formula  space group  system  functional  remark  result
CsRbVF2Br4  I-4m2, no. 119  -  hybrid DFT (HSE06)  -  largest spin moment on one atom 1.005 μB; energy of mixing from Rb2VF2Br4 and Cs2VF2Br4 in the I4/mmm structure 3.089 meV/atom
Ti5MoSi4  P4/m  -  DFT-PBEsol  -  formation energy -0.82 eV per atom
rock-salt SrS  Fm-3m  (001) surface, 12.0 Å film  DFT (LDA)  -  ionization potential 4.78 eV
Ba2Pt6BGe  R-3m  -  HSEsol  -  density of states within about 0.4 eV of the Fermi level 0.214 states/eV per atom
Sc2Mo2Cr7Co  Cmm2, no. 35  small pair separation  AM05  doubtful: it includes the strain energy of another functional's geometry  interaction energy of the pair (negative for attraction) -0.150 eV
HfZrVS6  P312, no. 149  sheet, 1-layer slab  r2SCAN+D3(BJ)  -  density of states within about 0.2 eV of the Fermi level 0.352 states/eV per atom; spin polarisation near the Fermi level 98.65 %; largest spin moment on one atom 1.188 μB
D019 MoCo3  P6_3/mmc, no. 194  Rh at the Mo position, substituted fraction x = 1/6  PET-OMat-S (machine-learned potential)  -  substitution energy 0.90 eV
Hf2CoNi6  C2/m, no. 12  -  BLYP  -  net magnetic moment 0.07 μB per atom
Sc4Ru3Fe  I4/mmm, no. 139  (100) face, 11.2 Å thin film  hybrid DFT (HSE06)  doubtful  spin polarisation near the Fermi level 5.12 %
bismuth  P6_3/mmc, no. 194  -  GAM  doubtful: it relaxed to a cell whose proportions differ from the given one's by over 8%  density of states within about 0.2 eV of the Fermi level 0.253 states/eV per atom; mean Fermi velocity 1.712 10⁵ m/s
Ga6Al2AsSb7  Cm  Sn substituting for Sb (site 2 of 7), 14.3% Sn  DFT (r2SCAN)  -  lattice constant a 29.48 Å; lattice constant b 4.259 Å; lattice constant c 7.407 Å; mean distance from the doped site to its 4 nearest neighbours 2.648 Å; change in volume per atom -0.048 %
InAuNiSn  P3m1, no. 156  -  DFT-PBEsol  -  density of states within about 0.4 eV of the Fermi level 0.453 states/eV per atom
CdHg3Zn4S8  P3m1, no. 156  Al at the Zn position (site 2 of 4), substituted fraction x = 1/12  DFT (LDA)  doubtful: it includes the strain energy of another functional's geometry  substitution energy 0.31 eV
LiSnBr3  Cmc21  sheet, 2 layers  DFT (LDA)  -  computed smallest direct gap 2.682 eV
Rh2CoSe6  C2/m, no. 12  (110) face, 3.6 Å thin film  hybrid DFT (HSE06)  -  density of states within about 0.2 eV of the Fermi level 0.263 states/eV per atom; spin polarisation near the Fermi level -1.85 %; largest spin moment on one atom 1.262 μB
InGaSe3  Cmc21  sheet, 1 layer  rVV10  -  ionization potential 6.18 eV
BaSrAl2  Cmcm, no. 63  (110) face, 8.8 Å thin film  hybrid DFT (HSE06)  -  density of states within about 0.2 eV of the Fermi level 0.788 states/eV per atom
Pd5Ni  P4/mmm, no. 123  (110) face, 7.7 Å thin film  DFT (r2SCAN)  -  work function 4.97 eV
BaHOBr  Pnma, no. 62  I at the Br position, substituted fraction x = 1/8  r2SCAN0  -  computed widest gap near the Fermi level 6.541 eV; computed gap between filled and empty levels 6.541 eV
Mn2Fe5Co  P3m1, no. 156  (11-20) face, 6.1 Å thin film  DFT-PBEsol  doubtful  work function 4.18 eV
CoPt  P4/nmm, no. 129  (110) face, 7.6 Å thin film  hybrid DFT (HSE06)  doubtful: the cells may be in different spin or electronic states, so their differences needn't come from the stated change  density of states within about 0.2 eV of the Fermi level 0.347 states/eV per atom; spin polarisation near the Fermi level -13.81 %; largest spin moment on one atom 2.345 μB
BaScSi  P4/nmm, no. 129  (100) face, 11.9 Å thin film  DFT (r2SCAN)  -  mean distance to the nearest neighbour 2.957 Å; distance between the film's outermost nuclei 10.41 Å; shortest distance between two atoms 2.687 Å
Na2MgZrSe4  P2/m, no. 10  -  TM  -  mean electron effective mass 0.46 electron masses
Cs2PdH2  I4/mmm  Sr substituting for Cs, 1 in 10  hybrid DFT (HSE06)  -  substitution energy -0.14 eV
In2PSb  I-42d, no. 122  (110) face, 8.8 Å thin film  HISS  -  electron affinity 3.65 eV
linzhiite (iron disilicide)  -  Ta at the Fe position, substituted fraction x = 1/8  DFT (r2SCAN)  -  density of states within about 0.4 eV of the Fermi level 0.379 states/eV per atom
Ta7NbN4  P3m1, no. 156  neutral Ta vacancy (site 6 of 7), 48-atom host supercell  r2SCAN+SOC  -  density of states within about 0.4 eV of the Fermi level 0.413 states/eV per atom
Sc4CS3  Cmmm, no. 65  -  BLYP  -  volume 17.3 Å³ per atom
BaCu4P2  R-3m, no. 166  Cd at the Cu position (6-fold site), substituted fraction x = 1/16  DFT (r2SCAN)  -  density of states within about 0.4 eV of the Fermi level 0.221 states/eV per atom
tetragonal strontium hafnate  I4/mcm, no. 140  Bi at the Hf position, substituted fraction x = 1/8  hybrid DFT (HSE06)  doubtful  net spin moment of the cell 0.500 μB; largest spin moment on one atom 0.094 μB
VNbO4  C2/c, no. 15  neutral vanadium vacancy, 24-atom host supercell  LAK  doubtful  computed widest gap near the Fermi level 1.197 eV
AuCu2Zn  I-4m2  -  HSEsol  -  density of states within about 0.2 eV of the Fermi level 0.231 states/eV per atom; mean Fermi velocity 14.06 10⁵ m/s